Q: What does r²SCAN give for H_i in amorphous InGaZnO4 with a low mass density of 4.75 g/cm³ (mean over sites) (remark: a learned potential made the glass; not checked against measurements; the RPA puts such levels lower in energy)?
A: The E_CBM − ε(+1/-1) (hydride only for q = -1) is -0.73 eV.

Q: What does r²SCAN give for Cl_O in amorphous In-Ga oxide (In:Ga = 2:1) (at an O site originally bonded to Ga at 1.86 Å, Ga at 1.94 Å, In at 2.26 Å) (remark: a learned potential made the glass; not checked against measurements; one site in one model; includes a lasting rearrangement of the glass)?
A: The transition level ε(+1/−1) measured down from the CBM is -1.49 eV.